Calculated properties

SnZnAsSb (space group No. 160), (11-20) face, 10.6 Å thick by r2SCAN meta-GGA => ionization potential (IP) 5.0 eV
ordered In0.5Ga0.5Sb (space group No. 156), (11-20) face, 6.7 Å thick by AM05 (remark: doubtful: it includes the strain energy of another functional's geometry) => γ_surf 0.4 J/m²